{"formula": "Cu₂ZnSnS₄", "sg": "I4̄", "case": "Au incorporated on the Sn sublattice (Au_Sn), 1 out of 4", "xc": "PET-MAD-S 1.6 (machine-learned potential)", "substitution energy [eV]": 2.20}
{"formula": "Ta₂W₂O₁₁", "sg": "R3̄m", "case": "free-standing 2D crystal, thickness of 2 layers", "xc": "TM", "calculated band gap [eV]": 3.06}
{"formula": "Pt₃TeSe₅", "case": "Bi incorporated on the Te sublattice (Bi_Te) in a sheet, 1 out of 4", "xc": "vdW-DF3-opt2", "remark": "doubtful", "work function [eV]": 5.66}
{"formula": "Zr₂VAuN", "sg": "P4/mmm", "xc": "r2SCAN meta-GGA", "lattice constant a [Å]": 4.518, "lattice constant c [Å]": 3.875}